Computed values

According to HSE, CrPt₂ (Immm) (remark: not the ground state; doubtful; without LO-TO splitting) has a top optical phonon of 222 cm-1.
According to r²SCAN+D3(BJ), VNb₂S₃Se₃ (P3m1) (same cell size and shape as TaNb₂S₃Se₃) has a net moment of 0.1 μB/atom.